Relaxed structures from a DFT study of Si on Ga's site at the As core of the perfect 60° dislocation in GaAs (F-43m)

They can include metastable forms and reference structures, such as a clean host or a free molecule. Learned potentials proposed many of the starting structures, and made any amorphous part.

The defect in the dipole's cell (As288Ga287Si, charge +1), relaxed in r2SCAN:
576
Lattice="18.9511 -19.7375 -0.8986 22.6495 19.7375 0.508 0 0 16.0337" pbc="T T T"
As 24.823 -0.434 -0.23
As 23.016 -3.708 0.011
Ga 18.338 -2.882 -0.001
Ga 25.322 -2.871 0.013
Ga 23.179 -6.171 0.141
As 16.101 -3.753 0.086
As 20.656 -16.858 0.212
Ga 23.035 -16.022 0.208
As 23.188 -13.555 0.237
As 25.604 -10.271 0.231
Ga 20.925 -9.45 0.223
As 20.873 -6.99 0.164
As 27.959 -6.925 0.206
Ga 16.267 -6.196 0.225
As 30.338 -3.437 0.188
Ga 16.128 -16.034 0.27
As 16.277 -13.58 0.329
Ga 25.544 -12.757 0.252
Ga 18.58 -12.738 0.268
As 18.622 -10.283 0.268
Ga 27.95 -9.443 0.269
Ga 30.3 -5.993 0.272
Ga 14.069 -9.48 0.389
As 14.011 -7.056 0.394
Ga 11.643 -3.026 0.424
As 11.133 -0.647 0.397
As 11.786 -10.288 0.514
Ga 32.88 -2.738 0.494
Ga 9.474 -6.374 0.623
As 7.161 -7.051 0.727
As 9.469 -3.989 0.747
As 40.432 -0.436 0.665
As 33.506 -0.318 0.738
Ga 35.918 0.446 0.695
As 36.466 2.869 0.839
Ga 5.173 -2.859 0.878
Ga 1.203 0.443 1.05
Ga 32.141 3.969 1.009
Ga 34.446 7.043 0.963
As 5.727 -0.437 1.077
Ga 8.172 0.309 1.073
As 8.903 2.774 1.145
As 29.904 3.11 1.145
As 32.133 6.358 1.062
As 11.32 5.954 1.246
Ga 27.564 7.074 1.241
Ga 29.815 10.278 1.166
Si 11.361 3.483 1.261
Ga 13.686 6.912 1.327
As 13.651 9.433 1.275
As 27.524 9.494 1.259
Ga 16.004 10.265 1.349
Ga 25.334 13.587 1.341
Ga 25.447 3.742 1.412
As 18.409 6.154 1.407
As 25.315 6.187 1.353
Ga 20.718 6.984 1.403
As 20.672 9.444 1.377
Ga 22.978 10.281 1.352
As 23.029 12.738 1.381
As 16.062 12.754 1.354
Ga 18.425 13.554 1.397
As 25.506 16.041 1.421
As 14.46 -0.55 1.537
As 16.261 2.832 1.46
As 23.21 2.86 1.503
Ga 18.568 3.691 1.49
As 18.623 16.019 1.459
Ga 20.998 16.864 1.467
As 21.364 -0.441 1.748
Ga 16.689 0.381 1.669
Ga 23.622 0.421 1.731
As 28.275 -0.359 1.772
As 19.521 -3.716 2.025
Ga 21.797 -2.882 1.986
As 26.605 -3.659 2.062
Ga 14.937 -2.944 2.077
Ga 28.95 -2.772 2.12
Ga 30.272 0.903 2.065
Ga 19.544 -16.02 2.223
Ga 22.037 -12.73 2.243
As 22.091 -10.266 2.23
Ga 24.419 -9.45 2.225
As 17.42 -7.012 2.23
As 24.388 -6.975 2.161
Ga 19.698 -6.172 2.161
Ga 26.716 -6.139 2.185
As 17.208 -16.882 2.26
As 19.71 -13.562 2.264
Ga 15.182 -12.729 2.348
As 29.124 -10.334 2.284
Ga 17.483 -9.459 2.278
As 31.477 -6.891 2.306
As 15.199 -10.294 2.377
Ga 12.87 -6.267 2.417
As 12.75 -3.851 2.407
Ga 10.64 -9.523 2.541
Ga 33.855 -6.124 2.454
As 34.016 -3.639 2.505
As 10.613 -7.123 2.601
Ga 36.454 -2.862 2.57
As 36.975 -0.432 2.687
Ga 39.358 0.422 2.678
Ga 6.073 -6.212 2.756
Ga 8.457 -3.103 2.793
Ga 32.574 0.731 2.786
As 6.156 -3.778 2.858
Ga 35.466 3.789 2.864
As 35.541 6.212 2.945
As 2.279 -0.414 3.046
As 33.175 3.086 2.982
As 9.046 -0.732 3.113
Ga 4.658 0.435 3.075
As 5.232 2.864 3.098
Ga 30.998 7.114 3.09
As 30.966 9.516 3.148
As 12.611 2.733 3.247
Ga 7.678 3.64 3.159
Ga 28.763 3.903 3.167
As 7.753 6.122 3.164
As 28.719 6.31 3.228
Ga 10.127 6.874 3.253
As 24.114 9.455 3.349
Ga 12.489 10.317 3.26
Ga 26.396 10.304 3.279
As 26.425 12.74 3.329
Ga 13.121 0.202 3.39
As 26.598 2.913 3.422
Ga 14.995 3.652 3.4
As 14.884 6.128 3.363
As 21.885 6.16 3.413
Ga 17.22 6.971 3.4
Ga 24.165 7.006 3.362
As 17.181 9.445 3.363
Ga 19.514 10.265 3.381
As 19.573 12.729 3.399
Ga 21.903 13.564 3.395
Ga 24.435 16.889 3.44
As 19.766 2.858 3.52
Ga 22.042 3.704 3.492
As 22.099 16.023 3.461
As 17.901 -0.446 3.722
Ga 20.162 0.41 3.712
Ga 27.045 0.497 3.724
As 24.824 -0.434 3.779
As 23.016 -3.708 4.021
Ga 18.339 -2.883 4.008
Ga 25.322 -2.871 4.022
Ga 23.179 -6.171 4.15
As 16.104 -3.756 4.099
As 20.659 -16.858 4.216
Ga 23.04 -16.024 4.211
As 23.189 -13.557 4.244
As 25.605 -10.271 4.239
Ga 20.925 -9.45 4.233
As 20.873 -6.99 4.173
As 27.96 -6.927 4.211
Ga 16.269 -6.198 4.236
As 30.338 -3.437 4.196
Ga 16.129 -16.035 4.278
As 16.277 -13.58 4.337
Ga 25.546 -12.758 4.268
Ga 18.58 -12.739 4.276
As 18.623 -10.283 4.277
Ga 27.953 -9.448 4.275
Ga 30.3 -5.993 4.279
Ga 14.069 -9.481 4.397
As 14.012 -7.058 4.403
Ga 11.646 -3.018 4.433
As 11.133 -0.636 4.408
As 11.786 -10.289 4.522
Ga 32.88 -2.738 4.503
Ga 9.475 -6.371 4.632
As 7.162 -7.05 4.736
As 40.433 -0.435 4.672
As 33.506 -0.317 4.746
Ga 35.918 0.446 4.703
As 9.471 -3.985 4.757
As 36.466 2.869 4.847
Ga 5.167 -2.861 4.888
Ga 32.141 3.969 5.018
Ga 34.446 7.043 4.971
As 5.702 -0.441 5.088
Ga 8.118 0.324 5.09
Ga 1.204 0.444 5.056
As 32.133 6.358 5.07
As 8.814 2.74 5.162
As 29.904 3.11 5.154
Ga 27.564 7.074 5.25
Ga 29.816 10.279 5.174
Ga 11.316 3.468 5.268
As 11.314 6.009 5.267
Ga 13.653 6.932 5.343
As 13.659 9.448 5.285
As 27.524 9.494 5.267
Ga 25.446 3.742 5.421
As 18.406 6.153 5.418
As 25.315 6.187 5.362
Ga 20.715 6.982 5.412
As 20.67 9.443 5.385
Ga 16.006 10.274 5.359
Ga 22.976 10.28 5.36
As 23.028 12.737 5.39
As 16.065 12.761 5.363
Ga 18.427 13.558 5.406
Ga 25.332 13.586 5.35
As 25.501 16.039 5.43
As 14.435 -0.54 5.537
As 16.233 2.834 5.46
As 23.21 2.859 5.512
Ga 18.546 3.687 5.492
As 18.624 16.022 5.467
Ga 20.999 16.865 5.475
Ga 16.667 0.384 5.671
Ga 23.62 0.42 5.74
As 21.363 -0.44 5.758
As 28.275 -0.358 5.781
As 19.52 -3.715 6.035
Ga 21.795 -2.881 5.995
As 26.606 -3.659 6.07
Ga 14.93 -2.93 6.081
Ga 28.95 -2.771 6.128
Ga 30.271 0.903 6.075
Ga 19.545 -16.021 6.23
As 22.092 -10.266 6.238
Ga 24.42 -9.449 6.234
As 17.421 -7.013 6.24
As 24.388 -6.975 6.17
Ga 19.698 -6.171 6.17
Ga 26.716 -6.139 6.192
As 17.209 -16.882 6.267
As 19.71 -13.562 6.272
Ga 22.037 -12.731 6.251
As 29.118 -10.315 6.302
Ga 17.483 -9.459 6.287
As 31.477 -6.885 6.315
Ga 15.183 -12.729 6.356
As 15.2 -10.294 6.386
Ga 12.87 -6.266 6.424
As 12.749 -3.851 6.415
Ga 10.64 -9.522 6.549
Ga 33.856 -6.12 6.462
As 34.017 -3.636 6.514
As 10.614 -7.123 6.609
Ga 36.455 -2.861 6.578
As 36.975 -0.431 6.695
Ga 39.358 0.423 6.686
Ga 6.073 -6.212 6.764
Ga 8.456 -3.099 6.804
Ga 32.574 0.731 6.795
As 6.156 -3.779 6.866
Ga 35.468 3.789 6.872
As 33.176 3.086 6.99
As 35.542 6.212 6.954
As 9.043 -0.731 7.11
As 2.27 -0.415 7.057
Ga 4.644 0.436 7.09
As 5.204 2.864 7.119
Ga 30.998 7.114 7.098
Ga 7.642 3.627 7.157
Ga 28.762 3.903 7.175
As 7.756 6.117 7.173
As 28.719 6.31 7.237
Ga 10.13 6.899 7.248
As 30.965 9.516 7.156
As 12.659 2.705 7.294
Ga 12.487 10.325 7.268
Ga 26.395 10.304 7.288
As 26.425 12.739 7.338
Ga 13.137 0.23 7.423
As 26.597 2.912 7.431
Ga 14.979 3.641 7.426
As 14.878 6.126 7.364
As 21.883 6.159 7.421
Ga 17.208 6.971 7.407
Ga 24.163 7.006 7.37
As 17.181 9.446 7.371
As 24.113 9.454 7.357
Ga 19.512 10.265 7.389
As 19.573 12.73 7.407
Ga 21.903 13.564 7.404
As 19.756 2.859 7.525
Ga 22.035 3.703 7.498
As 22.097 16.022 7.47
Ga 24.432 16.888 7.45
As 17.891 -0.443 7.725
Ga 20.154 0.412 7.718
Ga 27.044 0.497 7.733
As 24.823 -0.435 7.788
As 23.015 -3.707 8.03
Ga 18.334 -2.879 8.016
Ga 25.322 -2.872 8.031
As 16.098 -3.751 8.104
As 20.648 -16.859 8.229
Ga 23.022 -16.022 8.226
As 25.605 -10.27 8.247
Ga 20.926 -9.451 8.241
As 20.873 -6.99 8.182
As 27.959 -6.918 8.222
Ga 16.266 -6.193 8.243
Ga 23.179 -6.17 8.159
As 30.339 -3.434 8.205
Ga 16.131 -16.035 8.287
As 16.278 -13.58 8.346
As 23.187 -13.556 8.254
Ga 25.546 -12.758 8.268
Ga 18.58 -12.739 8.285
As 18.623 -10.283 8.287
Ga 27.949 -9.434 8.285
Ga 30.301 -5.989 8.288
Ga 14.069 -9.48 8.405
As 14.011 -7.057 8.411
Ga 11.642 -3.017 8.438
As 11.135 -0.64 8.404
As 11.786 -10.288 8.53
Ga 32.881 -2.736 8.511
Ga 9.473 -6.373 8.64
As 7.161 -7.052 8.744
As 40.429 -0.436 8.683
Ga 35.92 0.447 8.712
As 9.47 -3.989 8.764
As 33.507 -0.316 8.755
Ga 5.167 -2.86 8.895
As 36.468 2.869 8.856
Ga 32.141 3.969 9.026
Ga 34.446 7.043 8.979
As 5.706 -0.442 9.094
Ga 8.125 0.329 9.088
Ga 1.199 0.443 9.067
As 32.133 6.358 9.079
As 8.819 2.742 9.155
As 29.905 3.109 9.161
Ga 29.814 10.278 9.183
Ga 11.346 3.453 9.272
As 11.314 6.004 9.263
Ga 13.649 6.931 9.341
Ga 27.563 7.073 9.258
As 13.658 9.449 9.291
As 27.523 9.493 9.276
Ga 25.442 3.741 9.429
As 18.405 6.154 9.423
As 25.314 6.186 9.37
Ga 20.713 6.983 9.42
As 20.671 9.444 9.393
Ga 16.005 10.276 9.365
Ga 22.976 10.28 9.369
As 23.028 12.737 9.398
As 16.066 12.762 9.371
Ga 18.427 13.558 9.414
Ga 25.332 13.586 9.358
As 25.501 16.039 9.438
As 16.243 2.838 9.475
As 23.205 2.859 9.519
Ga 18.549 3.689 9.505
As 18.623 16.022 9.476
Ga 20.998 16.865 9.484
As 14.439 -0.54 9.556
Ga 16.668 0.389 9.682
Ga 23.617 0.421 9.747
As 21.358 -0.439 9.765
As 28.275 -0.358 9.79
As 19.516 -3.713 10.043
Ga 21.793 -2.88 10.003
As 26.605 -3.658 10.08
Ga 14.929 -2.927 10.09
Ga 28.95 -2.771 10.138
Ga 30.271 0.903 10.083
Ga 19.544 -16.021 10.244
As 22.092 -10.266 10.248
Ga 24.42 -9.449 10.241
As 17.418 -7.008 10.249
As 24.388 -6.975 10.179
Ga 19.696 -6.168 10.178
Ga 26.716 -6.139 10.204
As 17.208 -16.882 10.28
As 19.71 -13.562 10.282
Ga 22.037 -12.731 10.259
As 29.118 -10.314 10.307
Ga 17.482 -9.456 10.296
As 31.478 -6.884 10.324
Ga 15.183 -12.728 10.365
As 15.199 -10.293 10.395
Ga 12.869 -6.265 10.432
As 12.748 -3.851 10.42
Ga 33.856 -6.12 10.47
As 34.017 -3.636 10.523
Ga 10.639 -9.523 10.558
As 10.613 -7.124 10.617
Ga 36.455 -2.861 10.587
As 36.975 -0.431 10.705
Ga 39.358 0.423 10.697
Ga 6.073 -6.211 10.772
Ga 8.457 -3.099 10.809
Ga 32.574 0.731 10.803
As 6.157 -3.779 10.873
Ga 35.468 3.79 10.88
As 33.176 3.086 10.998
As 35.542 6.212 10.962
As 9.048 -0.73 11.11
As 2.271 -0.415 11.065
Ga 4.646 0.435 11.094
As 5.205 2.864 11.124
Ga 7.643 3.627 11.144
Ga 30.998 7.114 11.106
Ga 28.762 3.903 11.183
As 7.756 6.117 11.175
As 28.719 6.31 11.245
Ga 10.131 6.9 11.237
As 30.965 9.516 11.164
As 12.661 2.709 11.331
Ga 12.488 10.325 11.272
Ga 26.395 10.303 11.296
As 26.425 12.739 11.346
Ga 13.136 0.237 11.437
As 26.597 2.913 11.438
Ga 14.981 3.643 11.436
As 14.879 6.127 11.367
As 21.883 6.159 11.428
Ga 17.209 6.971 11.412
Ga 24.163 7.006 11.378
As 17.182 9.447 11.377
As 24.113 9.455 11.365
Ga 19.512 10.266 11.397
As 19.573 12.73 11.416
Ga 21.903 13.564 11.412
As 19.756 2.86 11.538
Ga 22.034 3.704 11.509
As 22.098 16.023 11.478
Ga 24.433 16.888 11.458
As 17.892 -0.441 11.735
Ga 20.154 0.413 11.729
Ga 27.043 0.497 11.74
As 24.822 -0.434 11.795
As 23.014 -3.707 12.037
Ga 18.333 -2.877 12.025
Ga 25.321 -2.871 12.039
As 16.095 -3.744 12.116
As 20.658 -16.859 12.241
Ga 23.039 -16.024 12.238
Ga 20.925 -9.45 12.248
As 20.873 -6.989 12.189
As 27.96 -6.926 12.234
Ga 23.179 -6.17 12.166
As 30.338 -3.437 12.214
Ga 16.128 -16.034 12.296
As 23.188 -13.557 12.263
Ga 25.545 -12.758 12.268
Ga 18.579 -12.738 12.293
As 18.622 -10.282 12.294
As 25.605 -10.271 12.256
Ga 27.952 -9.446 12.295
Ga 16.264 -6.188 12.253
Ga 30.3 -5.993 12.298
As 16.277 -13.58 12.355
Ga 14.069 -9.479 12.414
As 14.01 -7.055 12.419
Ga 11.642 -3.018 12.443
As 11.134 -0.642 12.411
As 11.786 -10.288 12.539
Ga 32.88 -2.738 12.52
Ga 9.473 -6.373 12.648
As 40.433 -0.435 12.692
Ga 35.918 0.446 12.721
As 7.161 -7.051 12.752
As 9.47 -3.989 12.77
As 33.505 -0.317 12.764
Ga 5.168 -2.861 12.902
As 36.466 2.869 12.865
Ga 32.141 3.969 13.034
Ga 34.446 7.043 12.988
As 5.706 -0.442 13.1
Ga 8.124 0.323 13.086
Ga 1.204 0.443 13.077
As 8.817 2.741 13.15
As 32.133 6.358 13.087
As 29.904 3.11 13.169
Ga 29.815 10.278 13.191
Ga 11.318 3.472 13.276
As 11.315 6.011 13.259
Ga 13.654 6.933 13.342
Ga 27.564 7.073 13.266
As 13.659 9.449 13.297
As 27.523 9.494 13.284
Ga 25.446 3.742 13.437
As 18.407 6.154 13.429
As 25.315 6.187 13.378
Ga 20.716 6.983 13.427
As 20.671 9.444 13.401
Ga 16.006 10.275 13.372
Ga 22.976 10.28 13.377
As 23.028 12.737 13.407
As 16.066 12.761 13.379
Ga 18.427 13.558 13.422
Ga 25.332 13.586 13.367
As 25.502 16.039 13.447
As 16.234 2.836 13.49
As 23.209 2.859 13.527
Ga 18.547 3.69 13.52
As 18.624 16.022 13.485
Ga 20.999 16.865 13.493
As 14.434 -0.523 13.573
Ga 16.673 0.388 13.694
As 21.362 -0.44 13.772
As 28.275 -0.359 13.797
Ga 23.62 0.421 13.756
As 19.519 -3.715 14.05
Ga 21.795 -2.881 14.011
As 26.605 -3.659 14.088
Ga 14.926 -2.92 14.104
Ga 28.949 -2.772 14.146
Ga 30.271 0.903 14.09
Ga 24.418 -9.45 14.249
As 24.388 -6.975 14.186
Ga 19.697 -6.17 14.185
Ga 26.715 -6.139 14.211
As 17.208 -16.882 14.287
Ga 19.544 -16.02 14.251
As 19.71 -13.562 14.29
Ga 22.037 -12.73 14.267
As 22.091 -10.265 14.255
As 29.122 -10.331 14.325
Ga 17.482 -9.458 14.303
As 17.419 -7.011 14.254
As 31.477 -6.891 14.333
Ga 15.182 -12.728 14.373
As 15.199 -10.293 14.403
Ga 12.869 -6.264 14.441
As 12.746 -3.848 14.428
Ga 33.856 -6.123 14.479
As 34.017 -3.639 14.531
Ga 10.64 -9.522 14.566
As 10.614 -7.123 14.626
Ga 36.454 -2.862 14.595
As 36.975 -0.431 14.713
Ga 39.358 0.422 14.705
Ga 6.074 -6.21 14.781
Ga 8.461 -3.101 14.817
Ga 32.573 0.731 14.812
As 6.159 -3.777 14.881
Ga 35.466 3.79 14.889
As 33.175 3.086 15.007
As 35.541 6.212 14.971
As 9.062 -0.727 15.11
As 2.279 -0.414 15.075
Ga 4.658 0.434 15.108
As 5.231 2.863 15.144
Ga 7.678 3.64 15.143
Ga 30.998 7.114 15.115
Ga 28.763 3.903 15.191
As 7.75 6.121 15.185
Ga 10.123 6.877 15.23
As 30.966 9.516 15.173
As 28.719 6.31 15.253
Ga 12.489 10.317 15.281
Ga 26.396 10.304 15.304
As 12.627 2.738 15.374
As 26.598 2.913 15.447
As 14.887 6.129 15.369
As 21.885 6.16 15.437
Ga 17.22 6.973 15.421
Ga 24.164 7.007 15.387
As 17.182 9.446 15.385
As 24.114 9.455 15.373
Ga 19.514 10.266 15.406
As 19.573 12.73 15.424
As 26.426 12.741 15.354
Ga 21.904 13.565 15.421
Ga 13.143 0.219 15.477
As 19.765 2.858 15.543
Ga 15.002 3.654 15.468
Ga 22.042 3.704 15.516
As 22.1 16.023 15.487
Ga 24.435 16.889 15.467
As 17.9 -0.446 15.742
Ga 20.162 0.411 15.736
Ga 27.044 0.497 15.749
